DFT results

Compound	Symmetry	Theory	Volume [Å³ per atom]
MoSi2-type Cr2Al	-	PBE	12.6
Na2LiN3C3O3	Cm	PBE	13.9
Cd2Zn3S3Se2	R3m	PET-OMat-S (machine-learned potential)	23.9
Lu4Pt2CoNiSb4	R3m	PBEsol	21.0
Sc4AlInN6	C2/m	PBEsol	11.0
SrCa2Ga3Ge3H3	R3	r2SCAN	18.0
NiCu3	Pmmm	PBEsol	11.1
AlGa3Sb4	P-43m	PET-OMAD-S (machine-learned potential)	28.7